Crystal; Symmetry; Functional; Result
AgBi2Te4; No. 164; r²SCAN+rVV10; atomic volume 32.6 Å3/atom
Fe2ScSbS5; No. 2; r²SCAN+rVV10; "maximum atomic magnetic moment μ_max 3.20 Bohr magnetons; μ_0M_s 0.01 T; absolute spin polarisation at the Fermi level 53 %"